First-principles data

NiAl (nickel monoaluminide) in Pm-3m, random distribution of interstitial nitrogen, concentration of 2.8 per 100 host sites; GGA-PBEsol; typical N–N NN distance: 4.70 Å; typical nearest-neighbor distance from N to Al: 1.95 Å; typical nearest-neighbor distance from N to Ni: 1.85 Å; typical Al–Al NN distance: 2.81 Å; typical nearest-neighbor distance from Al to Ni: 2.45 Å; typical Ni–Ni NN distance: 2.81 Å
an isolated pair of neutral Li and Pb atoms, lowest electronic state found, classical scattering by the repulsive part of the potential, by centre-of-mass energy; scalar-relativistic r2SCAN (remark: not checked against measurements); diffusion cross-section Q⁽¹⁾ at E = 100 eV: 2.46 Å²; diffusion cross-section Q⁽¹⁾ at E = 300 eV: 1.31 Å²; diffusion cross-section Q⁽¹⁾ at E = 1000 eV: 0.573 Å²; diffusion cross-section Q⁽¹⁾ at E = 3000 eV: 0.241 Å²
breakdown of CHCHCHCCO already adsorbed on copper (111) into CHCHCH* and CCO*; rev-vdW-DF2 (remark: not checked against measurements); ΔE of reaction with adsorbates at infinite separation: 0.24 eV
second intermediate in the aqueous cleavage of the Si-O bond of Si(OSiH3)2(NH2)-OSiH3 (a cluster model of silicon oxynitride) by HF2⁻, 3 further explicit waters, etchant at 1 mol/L, associative path; at this point: adduct; B3LYP-D4/C-PCM; length of the Si–O bond to the leaving group: 1.765 Å
layered hexagonal phase of AlN containing magnesium at 8.33% and silicon at 8.33% of the cation sites, constrained to stay flat, relaxed lattice parameters and positions (zero stress), one Al₄₀Mg₄Si₄N₄₈ SQS, no configurational averaging; HSE06 on r2SCAN+rVV10 geometries (remark: not checked against measurements); total energy relative to the wurtzite structure: 209.7 meV per formula unit
aqueous cleavage of the Si-N bond of SiF2-NH in the ring SiF2NH(SiH2NH)2 (a cluster model of silicon nitride) by F⁻, plus 3 explicit H2O, etchant conc. 1 M, proceeding associatively on a path other than the lowest found; ωB97M-V/SMD//B3LYP-D4 (remark: this method missed its lab check; ωB97M-V's Si-N barriers are far below those from measured etch rates); effective activation Gibbs energy at 25 °C (maximum rise above the lowest preceding minimum, reactants included): 71.8 kJ mol⁻¹
an O vacancy near the interface of amorphous HfO2 on amorphous InGaZn4O7, 3.1 Å into the amorphous HfO2 from interface 2, at a site bonded to 3 Hf + 1 Zn; HSE06 hybrid DFT (remark: one site in one model; one charge is only metastable; this method missed its lab check); (+1/0) charge transition level above the a-InGaZn₄O₇ VBM: 3.61 eV; E_CBM(a-InGaZn₄O₇) − ε(+1/0): -1.14 eV; (+1/0) charge transition level above the a-HfO₂ VBM: 3.54 eV; E_CBM(a-HfO₂) − ε(+1/0): 2.02 eV
HfZrO₄ (HZO) in Pc, Ga_Hf-Hᵢ associate, polar orthorhombic phase, Hf and Zr in alternate (001) planes, charge -2, C1 symmetry, local vibrational mode: the 3rd highest of 3; r2SCAN meta-GGA (remark: the structure may be metastable in r2SCAN); Δω_harm (H→D at the defect): -277.6 1/cm; harmonic frequency ratio r = ω(H)/ω(D) for deuterium substitution of the defect's hydrogen: 1.330
Al_5 supported on hydroxylated α-Al₂O₃ (0001) with 15.3 bridging OH/nm², lowest-energy isomer identified, without surface reaction; rev-vdW-DF2 (remark: the same calculation in r2SCAN+rVV10 missed its lab check; rests on an intact structure that is metastable against reacting with the surface); cluster binding energy per atom vs. separated adatoms on the surface (positive = bound): 1.05 eV; formation energy per metal atom (reference: bulk metal): 1.07 eV; E_b = (E_slab + n E_atom − E_cluster/slab)/n: 2.28 eV; reaction energy for dissociation into adsorbed fragments of 3 and 2 atoms: 2.55 eV
gaseous TaBr5, name: tantalum pentabromide; r2SCAN-D4//ωB97X-D3(BJ) (remark: not checked against measurements); VIE: 9.49 eV; IE_ad (rearranged cation structure): 9.13 eV; EA (vertical): 2.34 eV; electron affinity E(optimized neutral) − E(optimized anion): 2.56 eV; negative-ion vertical detachment energy: 2.68 eV
clean Si(001)-(2×1), reaction SiH4(g) → SiH3* + H* (dissociative adsorption; SiH3 goes to the As atom and H to the Si atom) at the two atoms of one dimer (bare Si and bare As), surface cell area 2.36 nm²; r2SCAN+rVV10 (remark: this method missed its lab check on barriers); E_a (relative to the adsorbed state): 0.35 eV; E_TS − E(separated reactants): 0.29 eV; reverse barrier height E_b,rev: 1.55 eV; energetic span of the reaction path (largest rise from any state to a later one): 0.35 eV
gas-phase reaction Rh(iPr-amd)(CO)2 → Rh(iPr-amd)(CO) + CO, iPr-amd: N,N'-diisopropylacetamidinato; PBE0-D3(BJ) (remark: not checked against measurements); bond dissociation energy at 298 K (as an enthalpy): 228.6 kJ mol⁻¹; ΔS_rxn at 298 K and 1 bar: 156 J/(mol K)
interstitial molecular O₂ in amorphous indium gallium oxide (In:Ga = 1:2), vs. gas-phase O₂, Fermi level set to the CB edge, site by a void, relaxed structure for q = 0: triplet O₂, zero metal coordination on each O; HSE06 hybrid DFT (remark: a learned potential made the glass; not checked against measurements, and a related check on crystals missed; without dispersion; one site in one model); defect formation energy, q = 0: 1.70 eV; defect formation energy, q = -1: 0.58 eV; defect formation energy, q = -2: -0.20 eV
gaseous SiPh(OMe), name: methoxo(phenyl)silicon; B2GP-PLYP-D3(BJ)//ωB97X-D3(BJ) (remark: not checked against measurements); VIE: 8.09 eV; adiabatic ionisation energy: 7.58 eV; EA (vertical): 0.28 eV; electron affinity E(optimized neutral) − E(optimized anion): 0.45 eV; negative-ion vertical detachment energy: 0.55 eV
amorphous InGaZnO4 of low density (5.24 g/cm³), Ga atom (bonded to 4 O at 1.86 to 1.94 Å), defect-free, quenched sample 2; r2SCAN with semicore states (remark: such values missed their lab check; a learned potential made the glass); ⁷¹Ga quadrupole coupling constant (C_Q): 21.2 MHz
Al₃Sc (scandium trialuminide) in Pm-3m, Ta_Al; RPBE + defect scattering theory (remark: not checked against measurements); dρ_0/dc (c → 0): 25.0 μΩ cm per at.%
N_O in amorphous In-Ga-Zn-O (In:Ga:Zn = 2:1:1), host O site (original neighbors: Ga 1.84 Å, Zn 1.86 Å, In 2.14 Å), Fermi level: CBM, references: 1/2 N₂, 1/2 O₂; DD-PBE0 (remark: a learned potential made the glass; not checked against measurements, and a related check on crystals missed; a single hole may be bound too weakly; one site in one model); defect formation energy, q = 0: 4.60 eV
HfSiO₄ (hafnium orthosilicate) in I4₁/amd, Hᵢ-Hᵢ associate, charge -1, spin 1/2, about C2 symmetry, nucleus: Hf with 8 O at 2.11 to 2.31 Å, 3.1 Å from the atom with the most spin, mean of 2 alike; HSE06 hybrid DFT (remark: this charge is never the stable one; the isotropic part lacks core polarization); isotropic hyperfine coupling constant of ¹⁷⁷Hf: 6.93 MHz; dipolar ¹⁷⁷Hf hyperfine coupling constant T (A∥ = a_iso + 2T): 0.31 MHz
SiI₃N(C(CH₃)(NCH(CH₃)₂))(CH(CH₃)₂)* → SiI₂N(C(CH₃)(NCH(CH₃)₂))(CH(CH₃)₂)* + I* on Si-terminated NiSi₂(111); rev-vdW-DF2 (remark: not checked against measurements; a lower, chelated state may have been missed); ΔE of reaction with adsorbates at infinite separation: -1.58 eV
alpha-gallium(III) nitride, Si_N, net magnetization 0 μB (q = +3), 1 μB (q = +2); HISS (remark: it has rearranged away from the named sites; one charge is never the lowest (negative U); the same atoms are lower as another defect; such values missed their lab check); vertical optical emission energy, conduction band to defect, charge +3 before capture: 1.53 eV; vertical photoionization energy for electron emission from charge state +2: 2.91 eV; vertical optical emission energy, defect to valence band, charge +2 before capture: 1.15 eV; vertical valence-band-to-defect transition energy, initial charge +3: 2.53 eV
adsorbed AlCl₃ on clean GaSb(110), molecular adsorption, coverage 0.63 nm⁻²; r2SCAN+rVV10; surface distortion energy: 0.40 eV; adsorbate contribution to the deformation energy: 1.04 eV; interaction term of the adsorption energy, with adsorbate and surface in their deformed geometries: -3.24 eV; E_ads,nl (nonlocal dispersion part of the adsorption energy): -0.35 eV; change in vibrational zero-point energy (ZPE) due to adsorption: 0.02 eV; maximum adsorbate vibrational wavenumber (harmonic approximation): 535 1/cm
a free-standing (101) film of 10 cation layers cut from polar orthorhombic (Pca21) ZrO2, polar axis c, bare, faces named by its polarization as cut; r2SCAN+rVV10 (remark: not checked against measurements; the film left that phase as it relaxed, and what it became depends on the search); interlayer separation Δz between cation planes 1 and 2 (plane 1 at the positive polar surface): 1.333 Å; interlayer separation Δz between cation planes 2 and 3 (plane 1 at the positive polar surface): 2.208 Å; interlayer separation Δz between cation planes 3 and 4 (plane 1 at the positive polar surface): 1.524 Å; interlayer separation Δz between cation planes 4 and 5 (plane 1 at the positive polar surface): 2.095 Å; interlayer separation Δz between cation planes 5 and 6 (plane 1 at the positive polar surface): 1.568 Å; interlayer separation Δz between cation planes 6 and 7 (plane 1 at the positive polar surface): 2.095 Å
SiGe (F-43m) with Al on 6.25% of the Ge sites (1.5×10²¹ cm⁻³), ordered alloy, periodic array of neutral dopants, at the undoped r2SCAN lattice, no spin-orbit coupling; HSE06 on r2SCAN geometries (remark: not checked against measurements); rigid-band E_V − E_F of the undoped host at the same hole density: 0.446 eV; DOS at the Fermi level in the rigid-band approximation (undoped host, same hole density): 5.4e+21 per eV per cm³
the gas-phase dissociative electron attachment e⁻ + SbMe2(iPr) → SbMe(iPr)⁻ + CH3; PBE0-D3(BJ)//ωB97X-D3(BJ) (remark: not checked against measurements); minimum energy thermochemically required for the reaction at 0 K: 1.58 eV